| compound | space group | case | functional | result |
|---|---|---|---|---|
| Sn2ZnMgO6 | R3, No. 146 | +1% (11-20) biaxial strain | SevenNet-0 (machine-learned potential) | strain energy 1.590 meV atom⁻¹; average of the two in-plane principal stresses (tension taken as positive) 2.118 GPa |
| Sr2HfTiO6 | P4/mmm | -1% uniaxial strain along [100] | SevenNet-0 (machine-learned potential) | strain energy 1.002 meV atom⁻¹; uniaxial stress (tension positive) -2.424 GPa |
| Cd8SSeTe6 | Pmm2, No. 25 | +1% (100) biaxial strain | DFT-PBE | strain energy 1.223 meV atom⁻¹; average of the two in-plane principal stresses (tension taken as positive) 0.650 GPa |
| rutile vanadium dioxide | - | +1.2% uniaxial strain parallel to [001] | SevenNet-0 (machine-learned potential) | strain energy 0.642 meV atom⁻¹; uniaxial stress (tension positive) -1.268 GPa |
| 1T-hafnium diselenide | P-3m1, No. 164 | -3% (0001) biaxial strain | PBE+D3(BJ) | strain energy 20.91 meV atom⁻¹; average of the two in-plane principal stresses (tension taken as positive) -4.216 GPa |
| ordered Cd0.5Hg0.5I2 | P-4m2, No. 115 | -0.75% (001) biaxial strain | PBE+D3 | strain energy 0.347 meV atom⁻¹; average of the two in-plane principal stresses (tension taken as positive) -0.170 GPa |
| Al2GaInP4 | P-42m, No. 111 | [001] axis strained by -3.6%, remaining dimensions unchanged | DFT-PBE | strain energy 10.34 meV atom⁻¹; uniaxial stress (tension positive) -4.132 GPa |
| Zr2CSn MAX phase | - | +1.5% biaxial strain in (0001), no Poisson relaxation | SevenNet-0 (machine-learned potential) | strain energy 6.268 meV atom⁻¹; average of the two in-plane principal stresses (tension taken as positive) 3.536 GPa |